Computed values

With r2SCAN+U, we obtain for RbLa2Mn2O7 in I4/mmm a formation energy per atom of -2.71 eV per atom.

With DFT (r2SCAN), we obtain for Ba$_{6}$HfO$_{8}$ in Fm-3m a mass density of 6.03 g/cm³, a ΔE vs. competing phases of 67 meV atom⁻¹ and an atomization energy per atom of 5.76 eV per atom.

Calculations on Nd3PS3 in R3c with r2SCAN, Reuss's bound at 300 K yield a bulk modulus in the Reuss approximation at room temperature from the r2SCAN meta-GGA of 73.2 GPa.

With hybrid DFT (HSE06), we obtain for Al17O21N3 in P1 a volume of 9.1 Å³ per atom.

Calculations on CoTi$_{2}$Te$_{4}$ in C2/m with r2SCAN+DMFT at 600 K with no U on the anions and a fixed double counting, paramagnetic, from the conductivity under 0.5 eV yield a ħω_p (DMFT, σ(ω) integrated from 0 to 0.5 eV) of 2.38 eV.

Calculations on Sc7Pd2Te2 in Imm2 with DFT (r2SCAN) yield a formation energy per atom of -0.85 eV per atom.

Calculations on AgZn$_{2}$GaS$_{4}$ in Pmn2$_{1}$ (temperature: 300) with DFT (r2SCAN) yield a lattice thermal conductivity along the c axis at room temperature (BTE, r2SCAN) of 4.47 W/(m K).

With Boltzmann equation in r2SCAN+rVV10, with As's mass set to 121.8, we obtain for In$_{2}$AsP in I-42d (temperature: 300, mass of: As, mass: 121.8) a directionally averaged κ$_{L}$ at room temperature from the r2SCAN phonon BTE with one element's mass altered of 16.99 W/(m K), a r2SCAN Boltzmann-transport lattice thermal conductivity κ$_{l}$ along the best-conducting direction at room temperature after mass substitution on one element of 17.27 W/(m K), a minimum over directions of the lattice thermal conductivity κ$_{l}$ at room temperature from r2SCAN Boltzmann transport with mass substitution on one element of 16.44 W/(m K), a κ$_{L}$,max/κ$_{L}$,min at room temperature (r²SCAN, BTE, mass of one element modified) of 1.05, a mean phonon thermal conductivity of the isotopically pure crystal at room temperature from the Boltzmann transport equation in r2SCAN, with the mass of one element altered of 17.01 W/(m K) and a mean relative phonon linewidth at room temperature (BTE, r2SCAN, one element's mass changed) of 0.58 %.